First-principles data

At the HISS level, the N-decorated V_O near the interface between the (100) face of orthorhombic Hf$_{0.5}$Zr$_{0.5}$O$_2$ and amorphous Al$_2$O$_3$ (0.0 angstroms inside the Al$_2$O$_3$ (amorphous) from interface 1) (remark: one site in one model; includes a wider rearrangement of the stack; the same calculation in HSE06 missed its lab check) shows a trap energy above the o-Hf$_{0.5}$Zr$_{0.5}$O$_2$ valence band maximum, +4/+2 transition of 2.19 eV.
According to HISS, a near-interface O vacancy complexed with 2 H atoms at o-Hf$_{0.5}$Zr$_{0.5}$O$_2$(100)/a-SiO$_2$ (in orthorhombic Hf$_{0.5}$Zr$_{0.5}$O$_2$, 5.9 Å from interface 1) (remark: one site in one model; a broken-symmetry spin state; the same calculation in HSE06 missed its lab check) has a trap energy above the o-Hf$_{0.5}$Zr$_{0.5}$O$_2$ valence band maximum, -1/-2 transition of 6.10 eV and a trap energy above the o-Hf$_{0.5}$Zr$_{0.5}$O$_2$ valence band maximum, -2/-3 transition of 6.15 eV.